Task: estimate the r²SCAN result for tetragonal Mg2NiPt (I4/mmm, tetragonal).
Answer: shortest Mg–Ni bond length 2.68 angstrom and shortest Mg–Pt bond length 2.68 angstrom